Computed values

Ba6Te2Se3S (C2/m, no. 12) was studied in r2SCAN+rVV10, where its energy spacing of the two uppermost valence bands equals 0.02 eV.

Within r2SCAN meta-GGA, Ba3SrGe2O8 (P-3m1, no. 164) is found to have an energy spacing of the two uppermost valence bands of 0.00 eV.

cesium gallium antimonide (Cs2GaSb2) (Pnma, no. 62) was studied in r2SCAN+rVV10, where its energy spacing of the two uppermost valence bands equals 0.00 eV.

SiO2 (C2/m) was studied in r2SCAN meta-GGA, where its energy spacing of the two uppermost valence bands equals 0.00 eV.

C20H20N4O6S2 (P-1, no. 2) was studied in r2SCAN+rVV10, where its energy spacing of the two uppermost valence bands equals 0.02 eV.

Ce3ThO8 (Pm-3m) was studied in r2SCAN meta-GGA, where its energy spacing of the two uppermost valence bands equals 0.23 eV.

Within r2SCAN+rVV10, magnesium selenide (MgSe2) (P63/mmc, no. 194) is found to have an energy spacing of the two uppermost valence bands of 0.22 eV.

Within r2SCAN meta-GGA, KAsBrF3 (P-1, no. 2) is found to have an energy spacing of the two uppermost valence bands of 0.12 eV.

Within r2SCAN meta-GGA, cesium silver hydride (CsAgH2) (I-42d, no. 122) is found to have an energy spacing of the two uppermost valence bands of 0.00 eV.

Within r2SCAN meta-GGA, Sr7O(BO3)4 (C2/c, no. 15) is found to have an energy spacing of the two uppermost valence bands of 0.00 eV.

Within r2SCAN+rVV10, C11H13ClN2O2 (P21, no. 4) is found to have an energy spacing of the two uppermost valence bands of 0.00 eV.

Li2Ga7 (Cm) was studied in r2SCAN meta-GGA, where its energy spacing of the two uppermost valence bands equals 0.03 eV.